Calculated properties

| Formula | Symmetry | System | Method | Remark | Result |
|---|---|---|---|---|---|
| Zn2SnO4 | P4122 | Ge on Sn's site, with the pure elements as reservoirs | rev-vdW-DF2 with HSE06 band edges | not checked against measurements | defect formation energy at mid-gap -0.11 eV; energetically most favorable charge state, Fermi level halfway between VBM and CBM 0.00 e |
| ferroelectric LiTaO3 | R3c | P on O's site, with the pure elements as reservoirs | rev-vdW-DF2 with HSE06 band edges | not checked against measurements | defect formation energy at mid-gap 3.33 eV; energetically most favorable charge state, Fermi level halfway between VBM and CBM 5 e |
| hexagonal BN | - | fluorine replacing nitrogen, Δμ_i = 0 for all elements, relative to the elemental phases | DFT-HSE06 | not checked against measurements | defect formation energy at mid-gap 3.36 eV; energetically most favorable charge state, Fermi level halfway between VBM and CBM 0.00 e; E_f(q = +2, E_F = E_VBM) -0.01 eV; E_f(q = 0, E_F = E_VBM) 3.36 eV; E_f(q = -1, E_F = E_VBM) 8.36 eV |
| cubic CdS | F-43m | interstitial carbon atom, Δμ_i = 0 for all elements, relative to the elemental phases | rev-vdW-DF2 with HSE06 band edges | a lower state may be missing; not checked against measurements | defect formation energy at mid-gap 4.51 eV; energetically most favorable charge state, Fermi level halfway between VBM and CBM 1 e |
| CdI2-type HfS2 | - | arsenic replacing hafnium, Δμ_i = 0 for all elements, relative to the elemental phases | rev-vdW-DF2 with HSE06 band edges | not checked against measurements | defect formation energy at mid-gap 4.62 eV; energetically most favorable charge state, Fermi level halfway between VBM and CBM -1 e |
| 4H-SiC | P6_3mc | manganese replacing silicon, Wyckoff site 2a, coordination number 4 with C ligands, mean distance 1.88 Å, each chemical potential equal to the energy per atom of the pure element | DFT-HSE06 | a hybrid suits this metal reservoir poorly; not checked against measurements | defect formation energy at mid-gap 3.12 eV; energetically most favorable charge state, Fermi level halfway between VBM and CBM -1 e; E_f(q = +1, E_F = E_VBM) 2.14 eV; E_f(q = 0, E_F = E_VBM) 3.19 eV; E_f(q = -1, E_F = E_VBM) 4.69 eV; E_f(q = -2, E_F = E_VBM) 6.79 eV |
| B-Ta2O5 | C2/c | interstitial palladium atom, Δμ_i = 0 for all elements, relative to the elemental phases | DFT-HSE06 | a lower state may be missing; a hybrid suits this metal reservoir poorly; not checked against measurements | defect formation energy at mid-gap 1.73 eV; energetically most favorable charge state, Fermi level halfway between VBM and CBM 2 e; E_f(q = +4, E_F = E_VBM) -6.90 eV; E_f(q = +3, E_F = E_VBM) -5.09 eV; E_f(q = +2, E_F = E_VBM) -3.03 eV; E_f(q = +1, E_F = E_VBM) -0.38 eV |
| corundum-type Ga2O3 | - | scandium replacing gallium, Δμ_i = 0 for all elements, relative to the elemental phases | DFT-HSE06 | a hybrid suits this metal reservoir poorly; not checked against measurements | defect formation energy at mid-gap -4.12 eV; energetically most favorable charge state, Fermi level halfway between VBM and CBM 0.00 e; E_f(q = 0, E_F = E_VBM) -4.12 eV |
| ZnInGaO4 | R3m | W on Ga's site, with the pure elements as reservoirs | r²SCAN with HSE06 band edges | an unsure finite-size correction; not checked against measurements | defect formation energy at mid-gap -0.77 eV; energetically most favorable charge state, Fermi level halfway between VBM and CBM 3 e |
| monoclinic gallium aluminum nitride GaAl7N8 | Cm | iron replacing gallium, chemically ordered alloy, elemental reservoirs (Δμ_i = 0 for all species) | rev-vdW-DF2 with HSE06 band edges | not checked against measurements | defect formation energy at mid-gap 2.00 eV; energetically most favorable charge state, Fermi level halfway between VBM and CBM 0.00 e |
| zinc-blende GeSi | - | calcium replacing silicon, Δμ_i = 0 for all elements, relative to the elemental phases | rev-vdW-DF2 with HSE06 band edges | not converged with the cell's size; not checked against measurements | defect formation energy at mid-gap 1.73 eV; energetically most favorable charge state, Fermi level halfway between VBM and CBM -1 e |
| hexagonal La2O3 | P-3m1 | interstitial zinc atom, Δμ_i = 0 for all elements, relative to the elemental phases | r²SCAN with HSE06 band edges | a lower state may be missing; not checked against measurements | defect formation energy at mid-gap 2.33 eV; energetically most favorable charge state, Fermi level halfway between VBM and CBM 2 e |
| rutile GeO2 | P42/mnm | Mo on Ge's site, with the pure elements as reservoirs | DFT-HSE06 | a hybrid suits this metal reservoir poorly; not checked against measurements | defect formation energy at mid-gap -0.52 eV; energetically most favorable charge state, Fermi level halfway between VBM and CBM 1 e; E_f(q = +2, E_F = E_VBM) -3.16 eV; E_f(q = +1, E_F = E_VBM) -2.42 eV; E_f(q = 0, E_F = E_VBM) 0.04 eV; E_f(q = -1, E_F = E_VBM) 3.74 eV |
| wurtzite ZnO | - | tin replacing zinc, Δμ_i = 0 for all elements, relative to the elemental phases | r²SCAN with HSE06 band edges | not checked against measurements | defect formation energy at mid-gap -0.25 eV; energetically most favorable charge state, Fermi level halfway between VBM and CBM 2 e |
| fluorite CaF2 | - | interstitial boron atom, Δμ_i = 0 for all elements, relative to the elemental phases | DFT-HSE06 | a lower state may be missing; not checked against measurements | defect formation energy at mid-gap 3.09 eV; energetically most favorable charge state, Fermi level halfway between VBM and CBM 3 e; E_f(q = +3, E_F = E_VBM) -11.08 eV; E_f(q = +1, E_F = E_VBM) 0.37 eV; E_f(q = 0, E_F = E_VBM) 6.96 eV; E_f(q = -1, E_F = E_VBM) 14.10 eV |
| 2H-WSe2 | P6_3/mmc | vanadium replacing tungsten, Δμ_i = 0 for all elements, relative to the elemental phases | DFT-HSE06 | a hybrid suits this metal reservoir poorly; not checked against measurements | defect formation energy at mid-gap -0.82 eV; energetically most favorable charge state, Fermi level halfway between VBM and CBM -1 e; E_f(q = -1, E_F = E_VBM) -0.07 eV |
| zinc-blende ZnSe | - | tungsten replacing zinc, Δμ_i = 0 for all elements, relative to the elemental phases | DFT-HSE06 | a hybrid suits this metal reservoir poorly; not checked against measurements | defect formation energy at mid-gap 4.25 eV; energetically most favorable charge state, Fermi level halfway between VBM and CBM 1 e; E_f(q = +2, E_F = E_VBM) 1.90 eV; E_f(q = +1, E_F = E_VBM) 3.04 eV; E_f(q = 0, E_F = E_VBM) 4.91 eV |
| α-GeTe | R3m | Bi on Ge's site, with the pure elements as reservoirs | r²SCAN+rVV10 with HSE06 band edges | not checked against measurements | defect formation energy at mid-gap 0.17 eV; energetically most favorable charge state, Fermi level halfway between VBM and CBM 1 e |
| bixbyite Y2O3 | - | arsenic replacing yttrium, Wyckoff site 8a, coordination number 6 with O ligands, mean distance 2.28 Å, each chemical potential equal to the energy per atom of the pure element | DFT-HSE06 | a hybrid suits this metal reservoir poorly; not checked against measurements | defect formation energy at mid-gap 7.51 eV; energetically most favorable charge state, Fermi level halfway between VBM and CBM 0.00 e; E_f(q = +2, E_F = E_VBM) 2.60 eV; E_f(q = 0, E_F = E_VBM) 7.51 eV; E_f(q = -2, E_F = E_VBM) 16.39 eV |
| InAl7N8 | Cm | interstitial P, an ordered alloy, with the pure elements as reservoirs | r²SCAN with HSE06 band edges | a lower state may be missing; not checked against measurements | defect formation energy at mid-gap 6.03 eV; energetically most favorable charge state, Fermi level halfway between VBM and CBM 1 e |
| triclinic hafnium zirconium oxide HfZrO4 | P-1 | tantalum replacing hafnium, chemically ordered alloy, elemental reservoirs (Δμ_i = 0 for all species) | rev-vdW-DF2 with HSE06 band edges | not checked against measurements | defect formation energy at mid-gap 1.49 eV; energetically most favorable charge state, Fermi level halfway between VBM and CBM 1 e |
| YAl3N4 | Cm | Cr on Y's site, an ordered alloy, with the pure elements as reservoirs | rev-vdW-DF2 with HSE06 band edges | not checked against measurements | defect formation energy at mid-gap 0.90 eV; energetically most favorable charge state, Fermi level halfway between VBM and CBM 1 e |
| triclinic Ge4Se3S | P-1 | interstitial carbon atom, ordered alloy, under the most favorable growth conditions for the defect, Δμ_C = 0 eV relative to the elemental phase | r²SCAN+rVV10 with HSE06 band edges | a lower state may be missing; not checked against measurements | defect formation energy at mid-gap 2.87 eV |
| B-Nb2O5 | C2/c | hafnium replacing niobium, Δμ_i = 0 for all elements, relative to the elemental phases | rev-vdW-DF2 with HSE06 band edges | not checked against measurements | defect formation energy at mid-gap -0.74 eV; energetically most favorable charge state, Fermi level halfway between VBM and CBM -1 e |